Calculated properties

Formula & Symmetry & Functional & Result & experimental value \\
\hline
ZnMn(CO3)2 & R-3 & r²SCAN+U & one-dimensional rms displacement of Zn atoms at 0 K 0.043 Å; one-dimensional rms displacement of Mn atoms at 0 K 0.044 Å; one-dimensional rms displacement of C atoms at 0 K 0.050 Å; one-dimensional rms displacement of O atoms at 0 K 0.058 Å & - \\
arsenic selenide & #12 & r²SCAN+rVV10 and r²SCAN & Raman shift of the strongest line 159 cm^-1; percentage of the total Raman spectral area in the strongest line 43; Raman scattering efficiency of the most intense mode 260000 ×10⁻⁹ per cm per sr; total Raman efficiency S$_{tot}$ 600000 ×10⁻⁹ per cm per sr; directionally averaged high-frequency permittivity 17.48 & As2Se3 (phase not stated): electronic permittivity = 10.5 (along a, 300 K) \\
CeFeGe3 & I4mm & r²SCAN & vib. free energy (50 K) 29 meV/atom; vib. free energy (100 K) 25 meV/atom; vib. free energy (200 K) 5 meV/atom; vib. free energy (298 K) -27 meV/atom; vib. free energy (600 K) -166 meV/atom; vib. free energy (1000 K) -409 meV/atom & - \\
beryllium selenide & #136 & r²SCAN & maximum phonon frequency 610 cm^-1; maximum ω$_{LO}$(Γ) 610 cm^-1; DOS-weighted average phonon frequency ω$_{av}$ 315 cm^-1; Debye temp. (from avg. phonon frequency) 605 K; widest phononic band gap 130 cm^-1; zero-point vibrational energy (ZPVE) 58.6 meV/atom & - \\